1. a free-standing (100) film of 8 cation layers cut from polar orthorhombic (Pmn21) HfO2, indexed on a 3.4 × 5.1 × 3.8 Å cell, with 3 H2O taken up on each face per 39 Å² cell: PBEsol on r2SCAN+rVV10 geometries (remark: the same calculation in r2SCAN+rVV10 missed its lab check) surface energy γ (mean of both faces, relative to the crystal and free H2O at 0 K) -0.14 J/m², adsorption energy per H2O relative to the bare film (negative if favorable) -1.600 eV